Simulation summary

- Y2ZnFe3 (R-3m): MS1 (remark: doubtful) average volume per atom 16.8 Å³/atom
- monoclinic InAl7N5As3 (Pm): DFT-HSE06 average volume per atom 14.9 Å³/atom